DFT results

crystal, space group, theory, average Bader volume per Ni atom [Å³], average Bader volume per V atom [Å³], average Bader volume per Sb atom [Å³], average Bader volume per O atom [Å³]
VNiSbO6, "P-31c, no. 163", r2SCAN+U, 9.4, 6.1, 8.8, 11.9